formula	space group	method	formation energy [eV per atom]
cubic MgBe31C16	I-43m, No. 217	r2SCAN+rVV10	-0.23